Simulation summary

formula	symmetry	system	functional	remark	result
lanthanum monotelluride	P6₃mc, no. 186	-	AM05	-	near-Fermi-level density of states (DOS, window half-width ≈ 0.2 eV) 2.026 states/eV per atom; mean Fermi speed 1.560 10⁵ m/s
IrPtSi₂	P2₁/m, no. 11	(100) biaxial strain, ε = -0.75%	DFT-PBEsol	-	near-Fermi-level density of states (DOS, window half-width ≈ 0.2 eV) 0.135 states/eV per atom; strain energy 2.171 meV/atom; mean in-plane stress (negative in compression) -3.188 GPa
TaWS₄	P6̄m2, no. 187	(0001) biaxial strain, ε = +2%	DFT (r2SCAN)	-	near-Fermi-level density of states (DOS, window half-width ≈ 0.2 eV) 0.397 states/eV per atom
TiMoGe2Si2	F222	-	DFT-PBE	-	near-Fermi-level density of states (DOS, window half-width ≈ 0.2 eV) 0.473 states/eV per atom
WC-type niobium nitride	-	-	DFT (r2SCAN)	-	near-Fermi-level density of states (DOS, window half-width ≈ 0.2 eV) 0.088 states/eV per atom
TiNbN₂	P4/mmm, no. 123	fixed ZrNbN₂ cell	LAK	-	near-Fermi-level density of states (DOS, window half-width ≈ 0.2 eV) 0.530 states/eV per atom
SbVP₂Cl₂	P6̄m2, no. 187	fixed SbVP₂Br₂ cell	DFT (LDA)	-	near-Fermi-level density of states (DOS, window half-width ≈ 0.2 eV) 0.551 states/eV per atom; largest local spin magnetic moment μ_spin 0.001 Bohr magnetons
SnCdSeTe	Cm	on the lattice of SnGeSeTe	RPBE	-	near-Fermi-level density of states (DOS, window half-width ≈ 0.2 eV) 0.119 states/eV per atom
SrZnTaO₄	I4mm, no. 107	-	DFT-PBEsol	-	near-Fermi-level density of states (DOS, window half-width ≈ 0.2 eV) 0.317 states/eV per atom
KLaHfRuO₆	F4̄3m, no. 216	-	DFT-PBEsol	-	near-Fermi-level density of states (DOS, window half-width ≈ 0.2 eV) 0.274 states/eV per atom; DOS spin polarization near EF -71.50 %; largest local spin magnetic moment μ_spin 1.357 Bohr magnetons
Hf2CoNiSi2	R3m	-	revTPSS	-	near-Fermi-level density of states (DOS, window half-width ≈ 0.2 eV) 1.052 states/eV per atom; DOS spin polarization near EF -34.32 %; largest local spin magnetic moment μ_spin 0.468 Bohr magnetons
Fe₂SeS	Pmc2₁, no. 26	-	DFT (LDA)	doubtful	near-Fermi-level density of states (DOS, window half-width ≈ 0.2 eV) 0.537 states/eV per atom
Ta2Cl	C2/m	-	DFT-PBE	-	near-Fermi-level density of states (DOS, window half-width ≈ 0.2 eV) 0.666 states/eV per atom; mean Fermi speed 4.074 10⁵ m/s
WTiO4	Cmmm	+3% biaxial strain in the (010) plane	LAK	-	near-Fermi-level density of states (DOS, window half-width ≈ 0.2 eV) 0.705 states/eV per atom
hexagonal nickel(II) telluride	-	(0001) biaxial strain, ε = -1%	DFT-PBE	-	near-Fermi-level density of states (DOS, window half-width ≈ 0.2 eV) 0.593 states/eV per atom; mean Fermi speed 4.936 10⁵ m/s
MoAl₂	P4/mmm, no. 123	(001) biaxial strain, ε = -1.5%	DFT (r2SCAN)	-	near-Fermi-level density of states (DOS, window half-width ≈ 0.2 eV) 0.462 states/eV per atom; mean Fermi speed 4.628 10⁵ m/s; strain energy 5.673 meV/atom; mean in-plane stress (negative in compression) -3.238 GPa
NiAs-type PtSn	P63/mmc	-	DFT-PBEsol	-	near-Fermi-level density of states (DOS, window half-width ≈ 0.2 eV) 0.366 states/eV per atom; mean Fermi speed 9.672 10⁵ m/s; direction-averaged Drude plasma frequency 7.285 eV; bare in-plane plasma frequency ωp,ab 7.941 eV; c-axis unscreened plasma energy 5.751 eV; ρ × λ (directional average) 10.14 10⁻¹⁶ Ω m²
Ni₃Sn₃Sb	Cm, no. 8	(100) biaxial strain, ε = +1%	vdW-DF-C09	-	near-Fermi-level density of states (DOS, window half-width ≈ 0.2 eV) 0.447 states/eV per atom; strain energy 1.903 meV/atom; mean in-plane stress (negative in compression) 1.672 GPa
PbSiGe2	R3m	-	PBEsol+SOC	-	near-Fermi-level density of states (DOS, window half-width ≈ 0.2 eV) 0.142 states/eV per atom
CuAl2	P-3m1	on the lattice of NiAl2	DFT-PBE	-	near-Fermi-level density of states (DOS, window half-width ≈ 0.2 eV) 0.239 states/eV per atom
Bi₂TiAlO₆	R3, no. 146	-	DFT-PBEsol	-	near-Fermi-level density of states (DOS, window half-width ≈ 0.2 eV) 0.332 states/eV per atom
ZrWZn₆	P4/mmm, no. 123	-	PW91	-	near-Fermi-level density of states (DOS, window half-width ≈ 0.2 eV) 0.298 states/eV per atom
MgScPtSi	P6₃mc, no. 186	-	DFT-PBEsol	-	near-Fermi-level density of states (DOS, window half-width ≈ 0.2 eV) 0.294 states/eV per atom
TaAl	P6̄m2, no. 187	-	DFT-PBEsol	-	near-Fermi-level density of states (DOS, window half-width ≈ 0.2 eV) 0.490 states/eV per atom; energy relative to the C2/m phase -64.72 meV/atom